PET-OMat-S (machine-learned potential) predicts that ZnIn₂SSe₃ (P1, triclinic) has a heat of formation of -0.61 eV/atom.
RPA@r2SCAN predicts that BP (P6̄m2, hexagonal) has a heat of formation of 0.96 eV/atom. As measured, BP (cubic, F-43m) has a formation enthalpy of -27.6 kcal/mol (298 K).
PBEsol predicts that FrRbK₂OCl₂ (I4mm, tetragonal) has a heat of formation of -1.57 eV/atom.
PET-MAD-S 1.6 (machine-learned potential) predicts that Zr₂Rh₆B (Fm3̄m, cubic) has a heat of formation of -0.89 eV/atom.
HSE06 predicts that Ge5SSe2Te2 (R3m) has a heat of formation of -0.08 eV/atom.
TPSS predicts that SnPd₂Cu (Fm3̄m, cubic) (remark: doubtful: it includes the strain energy of another functional's geometry) has a heat of formation of -0.43 eV/atom.
PBEsol+SOC gives TiRhGe (P6₃/mmc, hexagonal) a heat of formation of -0.79 eV/atom.
PET-MAD-S 1.6 (machine-learned potential) gives Pb₃ZnSeTe₃ (Amm2, orthorhombic) a heat of formation of -0.50 eV/atom.
PBEsol predicts that RbK₂InCl₄ (P2/m, monoclinic) has a heat of formation of -1.69 eV/atom.
MS2 predicts that chalcopyrite CdGeP₂ (I4̄2d, tetragonal) (remark: doubtful: it includes the strain energy of another functional's geometry) has a heat of formation of -0.10 eV/atom. Experimentally, it has a formation enthalpy of -97.2 kJ/mol.
r2SCAN+SOC predicts that GaAl₃AsP₃ (P3m1, trigonal) has a heat of formation of -0.66 eV/atom.
HSE06 gives TiW₃ (Immm, orthorhombic) a heat of formation of -0.03 eV/atom.